First-principles data

When an O atom (neighbours Zn at 1.81 Å (which has 3 O), Zn at 1.88 Å (4 O), Zn at 2.06 Å (4 O), Zn at 2.07 Å (4 O); 2.76 Å from the defect) at an O vacancy (charge +2; the missing O was bonded to 1 In and 3 Zn; nearest metals Zn at 2.4 Å, In at 2.4 Å, Zn at 2.5 Å, Zn at 2.7 Å and Zn at 2.9 Å) in amorphous indium-zinc oxide (1:3 In:Zn) (broadened by 1 eV, energy scale aligned to the experimental peak of ZnO) is calculated with r2SCAN with half a core hole (remark: such values missed their lab check; a learned potential made the glass), the onset of the O K-edge absorption (where the cross-section reaches 0.25 Mb) is 531.58 eV, the centroid of the O K-edge absorption (over 528 to 548 eV) is 538.89 eV, the peak energy of the O K-edge absorption (1st of 2 peaks) is 536.2 eV and the peak energy of the O K-edge absorption (2nd of 2 peaks) is 538.1 eV.